{"compound": "TiN(100) with one Ti at 4.2 Å depth replaced by Si", "method": "rev-vdW-DF2", "remark": "run without spin, though it may be magnetic", "vertical position of Si above the clean surface's outermost atoms [angstrom]": -4.31, "Si displacement from the ideal lattice site [angstrom]": 0.07, "distance between Si and the closest N atom [angstrom]": 1.91, "Si Bader charge [e]": 2.86, "largest shift in a host atom's position [angstrom]": 0.17}
{"compound": "Si on one Ti site at a depth of 0.8 Å in Si/Ti-terminated TiSi(210)", "system": "lattice parameters b < c < a", "method": "rev-vdW-DF2", "vertical position of Si above the clean surface's outermost atoms [angstrom]": -0.87, "Si displacement from the ideal lattice site [angstrom]": 0.50, "Si-to-nearest-Si distance [angstrom]": 2.44, "distance between Si and the closest Ti atom [angstrom]": 2.76, "Si Bader charge [e]": -0.18, "largest shift in a host atom's position [angstrom]": 0.22}